Calculated properties

BiSb3S3Te3 (Pm, monoclinic), sheet, 2-layer by HSE06+D3 (remark: doubtful) => electron affinity (EA) 4.3 eV
(010)-oriented Sc2S3 surface (C2/c, monoclinic), thickness t = 5.4 Å by N12 => electron affinity (EA) 3.6 eV
(100)-oriented ordered Cd0.4Zn0.6S0.2Se0.8 surface (C2, monoclinic), thickness t = 13.7 Å by HSE => electron affinity (EA) 4.3 eV
(001)-oriented tetragonal CsTcO4 surface, thickness t = 13.9 Å by GGA-PBEsol => electron affinity (EA) 3.8 eV
KTlCl2 (R3m), (11-20) surface, 8.7 Å film by mBEEF => electron affinity (EA) 1.8 eV
(001)-oriented monoclinic PbSeO4 surface, thickness t = 10.5 Å by GGA-PBEsol => electron affinity (EA) 4.2 eV
(010)-oriented K5H3F2 surface (C2/m, monoclinic), thickness t = 3.8 Å by GGA-PBEsol => electron affinity (EA) 0.8 eV
(11-20)-oriented LiBeAs surface (P63mc, hexagonal), thickness t = 5.8 Å by EV93 => electron affinity (EA) 3.5 eV
In3As2Sb (Cmc21), (110) surface, 8.6 Å film by mTASK => electron affinity (EA) 3.2 eV
GdCuO2 (R-3m), (11-20) surface, 7.2 Å film by HSE => electron affinity (EA) 1.4 eV
(100)-oriented NaAgIn2Te4 surface (I-42m, tetragonal), thickness t = 16.0 Å by GGA-PBEsol => electron affinity (EA) 4.4 eV
GeSe, sheet by DFT-LDA (remark: doubtful) => electron affinity (EA) 3.7 eV